methylated amorphous SiO2 with 2.8 Si-CH3/nm² and 1.4 OH/nm² (model of SiOCH), H2O adsorbed on a full inhibitor layer of acetic acid (bound by AcOH + OH* → C2H3O2* + H2O; 0.7 per nm²), surface cell area 1.45 nm² by r2SCAN+rVV10 (remark: one patch of a glass that a learned potential made; the slab may have a lower form) => difference in cell dipole moment, after minus before adsorption (positive if its positive end points outward) -0.19 e Å, adsorption-energy ZPE correction 0.09 eV, adsorption entropy ΔS_ads at 250 °C and 1 bar, harmonic approximation -127 J/(mol K)